Simulation summary

With LDA, we obtain for Ge2H7NS (No. 9) (remark: doubtful: it includes the strain energy of another functional's geometry) a formation energy of -0.23 eV per atom.

Calculations on Ag4SiCSe6 (No. 6) with WC (remark: doubtful: it includes the strain energy of another functional's geometry) yield a formation energy of 0.14 eV per atom.